Computed values

AsO2, Se_O center (site 1 of 3) in a sheet, 1 in 16
functional: optPBE-vdW
remark: doubtful: it includes the strain energy of another functional's geometry
ΔE_sub: 1.77 eV

MgPtP (Pmc21, orthorhombic), O_P center (site 1 of 2), 1 in 8
functional: DFT-r2SCAN
DOS within ~0.4 eV of EF: 0.263 states/eV per atom